tetragonal Br₄Cs₂I₂Np (I4/mmm) by r2SCAN+rVV10 -> electron mass (in the ab plane) 6.9 m_e, electron mass (along c) 3.2 m_e
tetragonal GaMg₂Pd₂Sc₅ (P4/mbm) by DFT-r2SCAN -> volume 21.3 Å³ per atom